DFT results

Ge₂K₂Se₅ (P2₁/m, monoclinic), +2.25% shear strain between [001] and [010] by PET-OMat-S (machine-learned potential) (remark: doubtful) => strain energy per atom 0.116 meV/atom, shear stress σ_s 0.059 GPa
CdS₃Zn₂ (I4̄m2, tetragonal), -1% biaxial strain in the (001) plane by Stillinger-Weber (force field) => strain energy per atom 1.578 meV/atom, avg. in-plane stress (+ = tension) -1.173 GPa
CdMgSTe (P3m1, trigonal), +3% biaxial strain in the (0001) plane, other dimensions held by PET-OMAD-S (machine-learned potential) => strain energy per atom 14.77 meV/atom, avg. in-plane stress (+ = tension) 2.596 GPa
Co5Ni (P2/m), +1.5% biaxial strain in the (001) plane, other dimensions held by GGA-PBEsol (remark: doubtful) => strain energy per atom 7.920 meV/atom
Cd₆Hg₂MgTe₁₀Zn (Pm, monoclinic), +2% biaxial strain in the (001) plane, other dimensions held by PET-MAD-S 1.6 (machine-learned potential) => strain energy per atom 7.310 meV/atom, avg. in-plane stress (+ = tension) 1.625 GPa
cadmium chloride (R3̄m, rhombohedral), -1.5% uniaxial strain along [1-100] by PET-OMat-S+D3(BJ) (machine-learned potential) => strain energy per atom 0.768 meV/atom, applied uniaxial stress (σ > 0 for tension) -0.652 GPa
HfNi₂Sb₂Sr (R3m, rhombohedral), -2% uniaxial strain along [1-100] by SevenNet-0 (machine-learned potential) => strain energy per atom 2.509 meV/atom, applied uniaxial stress (σ > 0 for tension) -1.785 GPa
BiSb3Te6 (R3m), -0.75% biaxial strain in the (0001) plane by PET-OMat-S+D3(BJ) (machine-learned potential) => strain energy per atom 0.461 meV/atom, avg. in-plane stress (+ = tension) -0.313 GPa